First-principles data

When a Zn atom (bonded to 4 O; 2.83 Å from the defect) at an O vacancy (charge 0; the missing O was bonded to 1 In and 3 Zn; nearest metals Zn at 1.6 Å, In at 1.7 Å, Zn at 1.8 Å, Zn at 2.8 Å and Zn at 3.3 Å) in amorphous InGaZnO4 is calculated with r²SCAN (remark: not checked against measurements; a learned potential made the glass; includes a lasting rearrangement of the glass; with the core hole its sign may differ), the Zn 1s binding energy shift in the initial-state approximation, relative to the Zn mean in the pristine film is 0.11 eV and the initial-state zinc 1s core-electron binding energy minus that of the same atom without the defect is -0.01 eV. We ran transition-state theory on RPBE//r²SCAN+rVV10 on the etch step (*O)2Si(OH)2 + H2O(g) + H2O(g) → (*O)Si(OH)3 + *OH + H2O(g) (H2O breaking the Si-O back bond, with a second H2O as the proton's relay; once the site has reacted with 1 H2O) on a-SiO2 (4.1 OH/nm²) (at the Si that starts bonded to O at 1.62, O at 1.63, O at 1.63 and O at 1.64 Å, whose 1.63 Å bond breaks, 1.45 nm² cell) (remark: r2SCAN+rVV10 missed its lab check on barriers; a higher saddle may lie on the way; one patch of a glass that a learned potential made; one site of one small amorphous model; the surface is metastable, as it has a lower form) and found that its base-10 logarithm of the first-order rate constant in s⁻¹ for reaction of the adsorbed reactant at 25 °C is -16.8, its base-10 logarithm of the first-order rate constant in s⁻¹ for reaction of the adsorbed reactant at 250 °C is -5.0 and its base-10 logarithm of the first-order rate constant in s⁻¹ for reaction of the adsorbed reactant at 600 °C is 1.1. When Mo on Hf's site in monoclinic HfO2 (P21/c) (charge -1, spin 3/2, about C1 symmetry, nucleus: Hf with 7 O at 2.03 to 2.24 Å, 3.35 Å from the atom with the most spin) is calculated with PBEsol on HSE06 geometries, the atomic spin population (Voronoi partitioning) is 0.014 electrons.